{"formula": "Mg4MnCd3S4Te4", "sg": "Cm", "xc": "PBEsol", "magnetic moment per atom [μ_B/atom]": 0.3}
{"formula": "FeSnPb2O6", "sg": "R3", "xc": "LDA", "remark": "doubtful: it relaxed to a cell whose proportions differ from the given one's by over 8%", "magnetic moment per atom [μ_B/atom]": 0.2}
{"formula": "LaCo2AsN", "sg": "Cmcm", "case": "(100) surface, 7.5 Å film", "xc": "WC", "magnetic moment per atom [μ_B/atom]": 0.1}
{"formula": "NbMoHfTiO8", "sg": "P2", "xc": "HSE06", "magnetic moment per atom [μ_B/atom]": 0.2}
{"formula": "CoPt", "sg": "I41/amd", "case": "(101) surface, 10.0 Å film", "xc": "r2SCAN", "magnetic moment per atom [μ_B/atom]": 1.2}
{"formula": "MgMoF6", "sg": "C2/m", "case": "atomically thin sheet, 2-layer stack", "xc": "r2SCAN+D3(BJ)", "magnetic moment per atom [μ_B/atom]": 0.2}
{"formula": "UAl3", "sg": "Pm-3m", "case": "(111) surface, 4.9 Å film", "xc": "LDA", "remark": "not the ground state", "magnetic moment per atom [μ_B/atom]": 0.6}
{"formula": "CrPd2O6", "sg": "C2/m", "case": "sheet, 1 layer", "xc": "rVV10", "magnetic moment per atom [μ_B/atom]": 0.2}